Calculated properties

CCSD(T)//ωB97X-D3(BJ) gives the vapor-phase elimination of atomic Br from NbBr₅ to give NbBr₄ (remark: not checked against measurements) a bond dissociation energy at 0 K of 2.14 eV.
HSE gives the complex formed by B incorporated on the Mg sublattice and Li incorporated on the Mg sublattice in periclase (MgO) (charge -1, spin 1/2, about Cs symmetry, nucleus: O with 1 B at 1.51 Å, 4 Mg at 2.07 to 2.33 Å and 1 Li at 2.13 Å, 1.51 Å from the atom with the most spin, mean of 2 alike) a principal ¹⁷O hyperfine value (smallest in size) of -54.2 MHz, a principal ¹⁷O hyperfine value (middle in size) of -54.8 MHz, a principal ¹⁷O hyperfine value (largest in size) of -75.6 MHz and a core-polarization part of the isotropic ¹⁷O hyperfine coupling of 3.67 MHz.
HSE gives the complex formed by C incorporated on the P sublattice and Si incorporated on the In sublattice in zinc-blende InP (minimum-energy configuration at every charge state) a relaxation volume (charge 0) of -42.8 Å³, a slope of the formation energy with tensile biaxial strain in the (001) plane (charge 0) of 172 meV/%, a slope of the formation energy with tensile strain under uniaxial stress along [110] (charge 0, minimum over orientations) of 75 meV/% and a slope of the formation energy with tensile strain under uniaxial stress along [110] (charge 0, maximum over orientations) of 95 meV/%.
PBE0-D3(BJ)/SMD//B3LYP-D4 predicts that the reaction of the SnO₂ model cluster Sn(OH)₃-OSn(OH)₃ with HF₂⁻ and NH₄⁺ in water that breaks the Sn–O bond (3 more waters included explicitly, 1 mol dm⁻³ etchant with its components already associated, metal first takes up the new ligand) (remark: this method missed its lab check; includes the metal's uptake of water; the metal may hold too few waters; forms with a further bridge, which can be much lower, were left out) has a Gibbs energy of the reactant complex relative to the separated reactants (25 °C) of -76.1 kJ/mol, a Gibbs energy of the first transition state relative to the separated reactants (Sn-F forms and H transfer, 25 °C) of -57.8 kJ/mol, a Gibbs energy of the first intermediate relative to the separated reactants (with the bond whole and a new group other than water on the metal, 25 °C) of -107.7 kJ/mol, a Gibbs energy of the second transition state relative to the separated reactants (Sn-F forms, 25 °C) of -70.9 kJ/mol, a Gibbs energy of the second intermediate relative to the separated reactants (with the bond whole and a new group other than water on the metal, 25 °C) of -126.3 kJ/mol and a Gibbs energy of the third transition state relative to the separated reactants (Sn-O breaks, 25 °C) of -79.3 kJ/mol.
r2SCAN with semicore states gives an O atom (bonded to 1 In and 3 Ga at 1.87 to 2.29 Å) in amorphous phase of In-Ga-Zn-O with 2:3:1 cation stoichiometry (no defects, quench #4) (remark: such values missed their lab check; a learned potential made the glass) a quadrupole coupling C_Q of ¹⁷O of 2.14 MHz.
DD-RSH-CAM predicts that Be on Al's site in InAl3As4 (space group P-43m) (an ordered alloy) (remark: this method missed its lab check) has a highest stable charge of 0.00 e and a lowest stable charge of -1 e.
transition-state theory on RPBE with r2SCAN+rVV10's prefactor gives a single Al adatom at an Mg-substituted A-type step of Al(111), with every second edge atom replaced by Mg (remark: the same calculation in r2SCAN+rVV10 missed its lab check on barriers; the adatom is metastable, as it's lower once it enters or rearranges the surface; the added element's arrangement is assumed) a rate per path of descending the step by a hop (25 °C) of 78 s⁻¹, a rate per path of descending the step by a hop (100 °C) of 14000 s⁻¹, a rate per path of descending the step by a hop (250 °C) of 4.9e+06 s⁻¹ and a rate per path of descending the step by a hop (400 °C) of 1.3e+08 s⁻¹.
HSE06 on r2SCAN geometries predicts that an O atom (bonded to 2 In and 2 Zn; 3.30 Å from the defect) at an O vacancy holding one H (charge +1; as H on metal; the missing O was bonded to 1 In, 1 Ga and 2 Zn; nearest metals Ga at 1.8 Å, Zn at 2.2 Å, In at 2.5 Å, Zn at 2.9 Å and Ga at 3.2 Å) in amorphous phase of In-Ga-Zn-O with 1:1:2 cation stoichiometry (remark: such values missed their lab check; a learned potential made the glass) has a quadrupole coupling C_Q of ¹⁷O of -4.86 MHz.
HSE06-D3(BJ)//r2SCAN+rVV10 gives the reaction N-SiH(NMe2)2* + NH3 + NH3 → N-SiH(NH2)(NMe2)* + HNMe2 + NH3 (co-reactant's ligand exchange; following N-H* + SiH(NMe2)3 → N-SiH(NMe2)2* + HNMe2; the grafted Si is bonded to one NH of the surface) on β-Si3N4(0001) with 6.0 NH2 and 6.0 NH per nm² (1.50 nm² cell) a lowest unoccupied level of the slab (after the step, with any gaseous product gone, relative to vacuum) of -0.94 eV.
RPBE gives the complex formed by substitutional Bi and interstitial H in Ge-I (at the measured lattice, charge 0, C3v symmetry, local vibrational mode: the highest of 2, mainly a stretch of Ge-H) (remark: the cell may be too small) a harmonic wavenumber (64-site cell, one k-point) of 1713 cm-1.
r²SCAN gives a Ga atom (bonded to 5 O; 3.33 Å from the defect) at an O vacancy holding one H (charge +1; as H on metal; the missing O was bonded to 1 In and 2 Ga; nearest metals In at 1.6 Å, Ga at 1.9 Å, Ga at 3.2 Å, In at 3.2 Å and Ga at 3.3 Å) in amorphous In-Ga oxide (In:Ga = 2:1) (remark: not checked against measurements; a learned potential made the glass; includes a lasting rearrangement of the glass; without the cell's charged background, about 0.2 eV higher per unit of positive charge; with the core hole its sign may differ) an initial-state Ga 1s binding-energy shift (relative to its element's mean in the defect-free film) of -0.12 eV and an initial-state Ga 1s binding-energy shift (relative to the same atom without the defect) of 0.25 eV.
LAK on r2SCAN geometries predicts that an O atom (bonded to 3 In and 1 Ga at 1.85 to 2.44 Å) in amorphous phase of In-Ga-Zn-O with 2:1:2 cation stoichiometry (no defects, quench #7) (remark: such values missed their lab check; a learned potential made the glass) has a quadrupole coupling C_Q of ¹⁷O of 3.52 MHz.
r2SCAN+rVV10 gives Si incorporated on the Sb sublattice in stibnite Sb₂S₃ (space group No. 62) (Wyckoff position 4c, coordinated by 5 S at an average distance of 2.70 Å) a distance from the Si atom to its nearest neighbour, S (charge +1) of 2.11 Å, a displacement of the Si atom from the lattice site (charge +1) of 1.04 Å, a distance from the Si atom to its nearest neighbour, S (charge -1) of 2.28 Å and a displacement of the Si atom from the lattice site (charge -1) of 0.18 Å.
HSE gives nitrogen substituting for oxygen together with added hydrogen near the amorphous SiO₂/amorphous InGaZnO₄ interface (6.5 Å into the a-InGaZnO₄ from interface 1) (remark: one site in one model; the passivant doesn't stay bonded at the defect; includes a wider rearrangement of the stack; an unsure charge correction; not checked against measurements) a binding energy (positive if bound) relative to a free H atom (charge +2 before and after) of 3.04 eV.
B3LYP-D4/C-PCM gives the first transition state in the aqueous cleavage of the Si-C bond of SiF3-CH2SiH3 (a cluster model of SiC or SiCO) by water (helped by ethylenediamine) (3 further explicit waters, etchant at 1 mol/L, associative path; at this point: Si-O forms and H transfer) a Si-C distance (bond to the leaving group) of 1.818 Å, a magnitude of the imaginary frequency of 53 cm-1, a Si-O distance (forming bond) of 2.887 Å and an angle between the forming bond and the bond to the leaving group of 82 degrees.
HSE06-D3//r2SCAN+rVV10 predicts that SiMe3Cl adsorbed on bare monoclinic ZrO2(001) (coverage 0.93 per nm², intact) (remark: not checked against measurements; the surface is metastable, as it has a lower form; at best metastable, as a reacted form is lower in r2SCAN+rVV10; a bond of the surface opens) has an adsorption energy (negative if bound) of -1.57 eV.